formula & system & functional & remark & log₁₀ of the barrier-crossing rate (s⁻¹ per free site) from the gas phase at 25 °C and 1 Torr & log₁₀ of the barrier-crossing rate (s⁻¹ per free site) from the gas phase at 250 °C and 1 Torr & log₁₀ of the barrier-crossing rate (s⁻¹ per free site) from the gas phase at 600 °C and 1 Torr \\
\hline
Si0.5Ge0.5(100)-(2×1), with one Cl on each dimer atom & etch step (*Ge)GeCl3 + H(g) → *Ge• + GeHCl3(g) (H• breaking the last Ge-Ge back bond; once the site has reacted with 2 Cl2), at a site with one Ge that starts bonded to Cl at 2.17, Cl at 2.17, Cl at 2.19 and Ge at 2.57 Å, whose 2.57 Å bond breaks, 1.22 nm² cell & transition-state theory on HSE06-D3(BJ)//r2SCAN+rVV10 & this method missed its lab check on barriers; a lower path may exist; includes the strain of a crowded layer; one random arrangement of the alloy; semilocal DFT tends to lower or remove radicals' barriers & -0.9 & 1.6 & 3.0 \\